DFT results

formula & symmetry & method & remark & energy relative to the Amm2 order with 40% unlike pairs [meV/atom] \\
\hline
Hf$_2$Zr$_2$RuRh$_3$ intermetallic & P1 & AM05 & doubtful: it includes the strain energy of another functional's geometry & 27.44 \\